Simulation summary

1. an isolated pair of neutral Lu and Os atoms, lowest electronic state found, spin-unrestricted: scalar-relativistic PBE0 (remark: unlike r2SCAN's) number of spin-up minus spin-down electrons with the atoms 0.45 Å apart 3, number of spin-up minus spin-down electrons with the atoms 0.5 Å apart 3
2. gas-phase reaction SnMe(NMe2)3 + NH3 → SnMe(NH2)(NMe2)2 + HNMe2: r2SCAN-D4//PBE0-D3(BJ) (remark: not checked against measurements) enthalpy of reaction at 298 K 0.8 kJ mol⁻¹
3. the gas-phase dissociative ionization e⁻ + Ni(CO)3(PMe3) → Ni(CO)2(PMe3)⁺ + CO + 2 e⁻: PBE0-D3(BJ)//ωB97X-D3(BJ) (remark: not checked against measurements; the double hybrid and the other functionals disagree) 0 K thermochemical limit for the reaction 7.87 eV
4. SrPt3Al2 (#191), r2SCAN-relaxed structure: r2SCAN + Boltzmann transport with a constant mean free path (remark: not checked against measurements) transverse orbital magnetoresistance Δρ/ρ at Bλ = 100 T nm (averaged over three axes) 2.8 %, transverse orbital magnetoresistance Δρ/ρ at Bλ = 1000 T nm (averaged over three axes) 62 %, orbital contribution to the longitudinal magnetoresistance at Bλ = 100 T nm, averaged over x, y and z 1.4 %, orbital contribution to the longitudinal magnetoresistance at Bλ = 1000 T nm, averaged over x, y and z 26 %
5. CHNH_ad → CNH_ad + H_ad on RhSi(011) (MnP-type, Si-terminated, axes b < a < c): harmonic transition-state theory on RPBE//rev-vdW-DF2 log10 k_f(200 °C) in s⁻¹ 1.3, log10 k_f(300 °C) in s⁻¹ 3.4, log10 k_f(400 °C) in s⁻¹ 4.9, log10 of the reverse rate constant in s⁻¹ at 300 °C, per site at unit coverages 7.9
6. 2H-AlN, vacancy on Al's site, -3 charge state, 1 × 10²⁰ defects per cm³, excluding phonon scattering by free carriers: r2SCAN + T-matrix and Boltzmann transport (remark: this method missed its lab check on dopants that give free carriers; the defect's scattering is probably a little low; a lower structure may have been missed; this charge state may not be the stable one) in-plane (⊥ c) lattice thermal conductivity at 300 K 143 W m⁻¹ K⁻¹, κ_ph(300 K) along c 132 W m⁻¹ K⁻¹
7. *SiH2I → *SiH2 + *I on t-WSi2(112) (tetragonal phase, Si-terminated): harmonic transition-state theory on RPBE//rev-vdW-DF2 (remark: no saddle, as the path falls straight to the products) log10 k_f(200 °C) in s⁻¹ 8.3, log10 k_f(300 °C) in s⁻¹ 9.0, log10 k_f(400 °C) in s⁻¹ 9.4, log10 of the reverse rate constant in s⁻¹ at 300 °C, per site at unit coverages 5.2
8. amorphous In-Ga-Zn-O (In:Ga:Zn = 3:1:2), O atom (bonded to 2 In and 1 Zn; 3.76 Å from the defect) at interstitial H (charge +1; as a hydroxyl; nearest metals Zn at 2.5 Å, In at 2.5 Å, Zn at 2.7 Å, In at 2.8 Å and Ga at 3.5 Å): DFT-r2SCAN (remark: such values missed their lab check; a learned potential made the glass; includes a lasting rearrangement of the glass) oxygen-17 quadrupolar coupling C_Q 5.44 MHz, η (EFG) 0.77
9. H-loss channel forming Si(OH)3⁻ in DEA to gaseous SiH(OH)3: B2GP-PLYP-D3(BJ)//ωB97X-D3(BJ) (remark: not checked against measurements) 0 K thermochemical limit for the reaction 2.80 eV
10. the reaction SiHCl2* → SiCl2* + H* on Ni(111): r2SCAN+rVV10//rev-vdW-DF2 (remark: the same calculation in rev-vdW-DF2 missed its lab check; the saddle is mainly another motion than the bond's breaking) energy barrier for the surface reaction from the adsorbed initial state 0.14 eV
11. amorphous In-Ga-Zn oxide (In:Ga:Zn = 1:2:1), O atom (bonded to 2 Ga and 1 Zn; 2.59 Å from the defect) at an O vacancy (charge +2; the missing O was bonded to 2 Ga and 1 Zn; nearest metals Zn at 2.1 Å, Ga at 2.7 Å, Ga at 2.9 Å, Ga at 3.3 Å and Ga at 3.3 Å): HSE06 on r2SCAN geometries (remark: such values missed their lab check; a learned potential made the glass; includes a lasting rearrangement of the glass) oxygen-17 quadrupolar coupling C_Q 4.87 MHz
12. single Al atom on free-standing monolayer 1H-TaS2 with a single Ta vacancy: rev-vdW-DF2 (remark: the same calculation in r2SCAN+rVV10 missed its lab check) binding energy at the most stable site, relative to the free atom (positive = bound) 6.90 eV, ΔE_TS for atom permeation, referenced to the gas-phase atom -6.84 eV, formation energy at the most stable site, referenced to bulk Al -3.56 eV, energy of the penetration transition state referenced to bulk Al -3.50 eV, lowest-energy-site energy with respect to an adatom on the pristine monolayer -3.47 eV, relative energy of the pass-through transition state (zero: adatom on pristine sheet) -3.41 eV
13. amorphous InGaO_x (In/Ga = 1/1), O atom (bonded to 2 In and 1 Ga; 2.74 Å from the defect) at an O vacancy holding one H (charge +1; as H on metal; the missing O was bonded to 2 In and 1 Ga; nearest metals Ga at 1.7 Å, In at 2.1 Å, In at 2.8 Å, Ga at 3.1 Å and Ga at 3.2 Å): HSE06 on r2SCAN geometries (remark: such values missed their lab check; a learned potential made the glass) oxygen-17 quadrupolar coupling C_Q 5.16 MHz
14. interstitially C-doped Σ3 (111)[1-10] symmetric tilt GB in bcc W, uniaxial tensile strain along the GB normal at 0 K with fixed transverse dimensions, one carbon atom per 0.17 nm² of GB, bicrystal of 30 sites, 4.5 Å wide at its narrowest, 14 Å between GBs: DFT-r2SCAN (remark: not checked against measurements; a rearranged structure's, as it gave way in part first, so it may depend much on the loading steps; usually a few % past an instability) ideal tensile strength (maximum normal stress) 47.2 GPa
15. gaseous GaMe2(NMe3), name: dimethyl(trimethylamine)gallium: ωB97X-D3(BJ) q_Hirshfeld(Ga) 0.17 e, q_Hirshfeld per Me ligand -0.21 e, Hirshfeld charge on the trimethylamine ligand 0.26 e, Hirshfeld spin population on the Ga atom 0.72, Hirshfeld spin population of each methyl group bound to the central atom 0.1, Hirshfeld spin population on the trimethylamine ligand 0.09
16. the aqueous cleavage of the Si-Si bond of Si(OH)-Si under the dimer of a nine-atom cage cut from Si(100) and capped with H (a cluster model of silicon) by HF, 3 further explicit waters, etchant at 1 mol/L, associative path: PBE0-D3(BJ)/SMD//B3LYP-D4 (remark: this method missed its lab check; in ωB97M-V/SMD it lies below a neighboring minimum, so is no barrier from that side) G_rel of the 1st TS (Si–F formation with 2-fold H transfer, 25 °C, separated reactants as reference) 53.6 kJ mol⁻¹
17. the gas-phase reaction Ag(hfac)(C2H4) → Ag(hfac) + C2H4, hfac: hexafluoroacetylacetonato: ωB97M-V//PBE0-D3(BJ) (remark: not checked against measurements) BDE at 298 K 103.9 kJ mol⁻¹, Gibbs free energy change of the reaction at 298 K and 1 bar 57 kJ mol⁻¹, Gibbs free energy change of the reaction at 500 K and 1 bar 23 kJ mol⁻¹, Gibbs free energy change of the reaction at 700 K and 1 bar -10 kJ mol⁻¹
18. gas-phase dissociative electron attachment e⁻ + PH2(OiPr) → PH(OiPr)⁻ + H: ωB97M-V//ωB97X-D3(BJ) (remark: not checked against measurements) 0 K thermochemical limit for the reaction 2.43 eV
19. clean anatase TiO2(101), surface O atom (bonded to H and 2 Ti; donating an H bond to Br; level with the adsorbate-free surface's top heavy atom) beside reacted HBr (split into Br (on Ti) and H (on O)), at a coverage of 0.86/nm²: PBEsol ΔSCF on r2SCAN+rVV10 geometries (remark: its lab check passed, but had no case like this; other products may be lower) O 1s core-level binding energy (CLBE, from the surface's pre-adsorption vacuum level, aligned to one measured peak) 537.12 eV, oxygen 1s core-electron binding energy shift (ΔCEBE) from the same level in the substrate 1.45 eV
20. gas-phase dissociative ionization e⁻ + GeH(OMe) → Ge(OMe) + H⁺ + 2 e⁻: r2SCAN-D4//ωB97X-D3(BJ) (remark: not checked against measurements) 0 K thermochemical limit for the reaction 16.44 eV
21. a-InGaZnO4 (cooling rate 3 K/ps), O atom (bonded to 3 In and 1 Zn at 1.90 to 2.45 Å), defect-free, melt-quenched sample 7: HSE06 on r2SCAN geometries (remark: such values missed their lab check; a learned potential made the glass) oxygen-17 quadrupolar coupling C_Q 3.05 MHz
22. Ru (#194), free-standing 0.64 nm thick (0001) film, 3 atomic planes, ordered array of 7.9 O adatoms per nm² on the upper surface: PBEsol on rescaled r2SCAN geometries density of states at the Fermi energy per conductor atom 1.02 states/(eV atom)
23. β-Ga2O3 (#12), V(O)-V(O) complex, 3-fold Ga-coordinated O site (mean distance 1.91 Å) and 3-fold Ga-coordinated O site (mean distance 1.87 Å), total magnetic moment 1 μB for q = +1 and 0 μB for q = 0, metastable configuration for q = 0: DD-r2SCAN (remark: one charge is never the lowest (negative U); such values missed their lab check) vertical luminescence energy for conduction-band electron capture, initial defect charge +1 0.22 eV, vertical optical ionization energy, electron to the conduction band, initial charge state 0 3.09 eV
24. OH-terminated amorphous HfO2 (6.7 OH nm⁻²), reaction Ru(tmm)(CO)3 → Ru(tmm)(CO)2* + CO (Ru(tmm)(CO)3 = tricarbonyl(trimethylenemethane)ruthenium) at a full inhibitor layer of (dimethylamino)trimethylsilane (bound by SiMe3(NMe2) + H* → SiC3H9* + C2H7N; 2.5 per nm²), less one molecule per cell,, A = 1.19 nm², P = 10 Pa: transition-state theory on rev-vdW-DF2//r2SCAN+rVV10 (remark: not checked against measurements; one patch of a glass that a learned potential made; with estimated vibrations) Arrhenius activation energy of the gaseous product's desorption step, 250 °C 0.20 eV, decadic logarithm of the rate constant for release of the gaseous product from the surface in s⁻¹ at 250 °C 11.9
25. gas-phase reaction NbF5 + H2O → NbF4(OH) + HF: transition-state theory on r2SCAN-D4//PBE0-D3(BJ) (remark: not checked against measurements; the saddle lies below the separated products; the barrier from the reactants' complex may be much higher) common logarithm of the pseudo-unimolecular rate constant in s⁻¹ at 200 °C with the co-reactant at 100 Pa 2.4, common logarithm of the pseudo-unimolecular rate constant in s⁻¹ at 300 °C with the co-reactant at 100 Pa 2.5, common logarithm of the pseudo-unimolecular rate constant in s⁻¹ at 400 °C with the co-reactant at 100 Pa 2.6
26. Si0.5Ge0.5(100)-(2×1), with one Cl on each dimer atom, etch step (*Si)GeCl3 + Cl2(g) → *SiCl + GeCl4(g) (Cl2 breaking the last Ge-Si back bond; once the site has reacted with 2 Cl2), one Ge at the site coordinated before the step to Cl at 2.17, 2.17 and 2.17 Å and Si at 2.52 Å, 1.22 nm² simulation cell: ωB97M-V//r2SCAN+rVV10 (remark: not checked against measurements; includes the strain of a crowded layer; one random arrangement of the alloy) reaction energy from the separated reactants to the separated products -3.49 eV
27. the asymmetric 41.0° grain boundary (1 -11 7)/(3 -3 1) (Σ57) in fcc Ir: PBEsol + Landauer transport (remark: the same calculation in r2SCAN missed its lab check) area-normalized resistance 0.612 fΩ m², average reflection probability R for electrons incident from the (1 -11 7) grain 55.9 %, average reflection probability R for electrons incident from the (3 -3 1) grain 55.0 %, area-normalised Landauer conductance, G/A 0.9058 ×10¹⁵ S/m²
28. loss of O⁻ from VO2Cl on gas-phase electron attachment to leave neutral VOCl: PBE0-D3(BJ)//ωB97X-D3(BJ) (remark: not checked against measurements) 0 K thermochemical limit for the reaction 3.68 eV
29. a-SiOC (9 at.% C, H-free, Si42C10O64 supercell), one CH4 molecule, most favorable site in one cell, center to nearest glass atom 3.44 Å before insertion, shortest contact after insertion 2.61 Å for H–O: PBE0-D3(BJ) on r2SCAN+rVV10 geometries (remark: not checked against measurements; the glass is a bond-switching model) ΔE_sol (free gas → dissolved state, negative if exothermic) -0.36 eV
30. gaseous BEt, name: ethylboron: ωB97X-D3(BJ) distance between the central B atom and a coordinating C atom 1.540 Å
31. bare C54 TiSi2(001) surface, reaction HfCl4 → HfCl3* + Cl* at a full inhibitor layer of ethanol (bound by EtOH → C2H5O* + H*; 5.1 per nm²), less one molecule per cell,, A = 1.57 nm², P = 10 Pa: transition-state theory on optB88-vdW//r2SCAN+rVV10 (remark: not checked against measurements; from a constrained structure, not a true saddle; the inhibitors move aside, over an unknown barrier; the product can fall back, so it assumes a further step that takes 1 s; the slab has a lower form; with estimated vibrations) log10(net TOF / s⁻¹) at 150 °C, without competing reactions -1.9, log10(net TOF / s⁻¹) at 250 °C, without competing reactions -4.2, log10(net TOF / s⁻¹) at 350 °C, without competing reactions -5.7
32. SiC (P63mc), (0001) surface, 4H polytype, 20.1 Å slab, relaxed in the 1×1 cell, cut between atomic planes 1.89 Å apart, with Si outermost on one side and C on the other, on the side cut with Si outermost, for the outermost Si atom: DFT-r2SCAN (remark: may depend on the slab's thickness) vertical shift from the bulk lattice site (positive towards the vacuum) -0.01 Å, in-plane shift Δr_∥ from the bulk lattice site 0.00 Å, q_Bader 2.06 e, minimum Si-C distance 1.879 Å, on-site magnetic moment m 0.27 Bohr magnetons